We ran r2SCAN on Zn_i at the Ga-terminated core of the 30° Shockley partial in GaAs (space group #216) (Burgers vector 1/6⟨112⟩, line along ⟨110⟩, glide plane (111), core structure: glide set, with its core atoms paired along the line, one defect per 16.0 Å of line) (remark: this method missed its lab check in Si; the core shifts or is rebuilt, so it depends on the defects' spacing; includes the potential of a charged line, which depends on the cell) and found that its defect–dislocation interaction energy at defect charge q = +2, with attraction counted as positive is 1.35 eV and its defect–dislocation interaction energy at defect charge q = +1, with attraction counted as positive is 1.21 eV.

When the gas-phase reaction CH3CH2C(O)CHCHCCH → CH2C(O)CHCHCCH + CH3 is calculated with ωB97M(2)//PBE0-D3(BJ) (remark: not checked against measurements), the enthalpy of reaction at 298 K is 358.6 kJ mol⁻¹.

We ran harmonic transition-state theory on r2SCAN+rVV10//rev-vdW-DF2 on the reaction C2H4* → 2 CH2* on Mo/Si-terminated tetragonal MoSi2(110) (remark: the same calculation in rev-vdW-DF2 missed its lab check on barriers) and found that its base-10 logarithm of the forward reaction rate constant in s⁻¹ at 200 °C is -3.8, its base-10 logarithm of the forward reaction rate constant in s⁻¹ at 300 °C is -0.7, its base-10 logarithm of the forward reaction rate constant in s⁻¹ at 400 °C is 1.6, its common logarithm of the rate constant of the back reaction in s⁻¹ per site, at 300 °C and unit coverages is -1.9 and its log10 of the reaction probability per gas-surface collision at 300 °C is -5.6.

We ran rev-vdW-DF2//r2SCAN+rVV10 on the reaction Hacac → acac* + H* (by O-H scission; Hacac = acetylacetone (enol)) on a-HfO2 with an OH site density of 6.7 sites/nm² (1.19 nm² surface unit cell) (remark: not checked against measurements; one patch of a glass that a learned potential made) and found that its ΔE_r for forming the adsorbed products from the non-interacting reactants is -1.01 eV.

When antipolar orthorhombic (Pbca) Hf0.5Zr0.5O2 with Al on 6.25% of the cation sites, Ga on 6.25% of the cation sites and compensating vacancies on 3.12% of the O sites (stress-free, one quasi-random Hf14Zr14Al2Ga2O62 cell) is calculated with r2SCAN+rVV10, the average Bader charge per Al atom is 2.60 e, the average Bader charge per Hf atom is 2.72 e, the average Bader charge per Zr atom is 2.68 e, the average Bader charge per Ga atom is 1.97 e and the average Bader charge per O atom is -1.37 e.

When a Ga atom (bonded to 5 O; 2.99 Å from the defect) at interstitial H (charge -1; as a hydroxyl; nearest metals Ga at 2.2 Å, Ga at 2.7 Å, Ga at 3.0 Å, Ga at 3.2 Å and Ga at 3.3 Å) in Ga2O3 in the amorphous phase is calculated with HSE06 on r2SCAN geometries (remark: such values missed their lab check; a learned potential made the glass; metals trap two of the electrons, and in HSE06 such forms are almost never as stable as charge +1; includes a lasting rearrangement of the glass), the quadrupole interaction constant C_Q of the ⁷¹Ga nucleus is -21.2 MHz.

We ran PBEsol ΔSCF on r2SCAN geometries on Si on Ge's site next to interstitial H in rutile GeO2 (space group P42/mnm) (charge +1, atom: Ge with 6 O at 1.83 to 2.02 Å, 2.4 Å from the defect) (remark: such values missed their lab check) and found that its binding-energy shift of the Ge 2p photoemission peak from its position in the defect-free material is 0.52 eV.

We ran ωB97M-V/C-PCM//B3LYP-D4 on the aqueous cleavage of the Si-N bond of Si(SiH3)2(NH2)-NHSiH3 (a cluster model of silicon-rich nitride) by acid hydrolysis with H3O⁺ (with 3 extra explicit water molecules and 1 M etchant, via an associative route) (remark: this method missed its lab check; ωB97M-V's Si-N barriers are far below those from measured etch rates) and found that its Gibbs free energy barrier at 25 °C (largest rise from the reactants or any preceding minimum) is 38.7 kJ mol⁻¹ and its decadic logarithm of the Eyring–Polanyi rate per bond in s⁻¹ at 25 °C with etchant at 1 mol dm⁻³ is 6.0.

We ran HSE06 on a phosphorus substitutional on aluminum (P_Al) in alpha-Al2O3 (space group #167) (charge -1, spin 1/2, about C3 symmetry, nucleus: Al with 6 O at 1.87 to 1.98 Å, 3.18 Å from the atom with the most spin) (remark: the isotropic part lacks core polarization) and found that its smallest-magnitude principal value of the ²⁷Al hyperfine tensor is -3.93 MHz, its principal ²⁷Al hyperfine coupling of second-largest magnitude is -6.80 MHz and its largest-magnitude principal value of the ²⁷Al hyperfine tensor is -6.80 MHz.

When H2O2 + Zn(OH)(OSn(OH)3)(H2O)2 → Sn(OH)3(OOH) + Zn(OH)2(H2O)2 in aqueous solution (1 M in pure H2O, no dissociation, no explicit solvent waters) is calculated with ωB97M-V/SMD//B3LYP-D4 (remark: checked against only a few measurements), the reaction free energy at 25 °C is 18.9 kJ mol⁻¹ and the reaction energy (electronic, no ZPE or thermal corrections) is 50.9 kJ mol⁻¹.

We ran scalar-relativistic ωB97M-V on a free pair of neutral gallium and selenium atoms (lowest electronic state found, head-on collision, vs. center-of-mass energy) (remark: not checked against measurements) and found that its apsis of the collision at 1 eV is 1.698 Å, its apsis of the collision at 3 eV is 1.629 Å, its apsis of the collision at 10 eV is 1.479 Å, its apsis of the collision at 30 eV is 1.275 Å, its apsis of the collision at 100 eV is 1.018 Å and its apsis of the collision at 300 eV is 0.803 Å.

We ran HSE06 on tetragonal (P42/nmc) HfO2 with Ce on 12.5% of the cation sites (stress-free, one quasi-random Hf28Ce4O64 cell) (remark: not checked against measurements; the tetragonal cell is distorted, and is tetragonal only on average) and found that its mean electronic dielectric constant is 4.61.

When a free-standing rutile (P42/mnm) TiO2(110) slab with 6 cation layers (2x1 slab supercell without adsorbates) is calculated with PBEsol on r2SCAN+rVV10 geometries (remark: not checked against measurements; these methods wrongly put other TiO2 phases below rutile), the energy with the rutile-structured bulk (P42/mnm) taken as zero is 110.0 meV per cation.

When a bilayer of α-In2Se3-type In2S3 (fourfold side up) on α-In2Se3-type In2S3 (fourfold side down) in AbBcA BcAaB stacking (stacking listed bottom to top, anions in uppercase) is calculated with r2SCAN+rVV10 (remark: not checked against measurements), the energy of the top of the valence band measured from the vacuum level on the upper side, at 0.39 of the distance from Γ to K is -5.660 eV, the layer 1 character of the valence-band maximum (bottom layer = 1) is 50 %, the layer 2 character of the valence-band maximum (bottom layer = 1) is 50 %, the E_C(Γ) − E_vac,top is -4.238 eV, the fraction of the CBM probability density in layer 1 from the bottom is 50 % and the fraction of the CBM probability density in layer 2 from the bottom is 50 %.

We ran PBE0-D3(BJ) on gaseous HfCl(NMe2)3 and found that its total dipole moment is 2.96 D, its energy of the highest occupied molecular orbital is -6.40 eV, its calculated energy difference between the LUMO and the HOMO is 6.04 eV, its ZPE is 644.0 kJ mol⁻¹, its absolute entropy at 298 K (standard state) is 561 J/(mol K) and its ω of the strongest IR band (harmonic) is 2977 1/cm.

We ran r2SCAN+rVV10 on an isolated In atom on suspended single-layer h-BN containing a V_B, strained 2% biaxially in tension (adsorption geometry, 71-atom sheet under periodic boundary conditions) and found that its HOMO energy referenced to vacuum at the atom-bearing face is -5.64 eV and its E_LUMO vs. vacuum level on the side with the atom is -3.52 eV.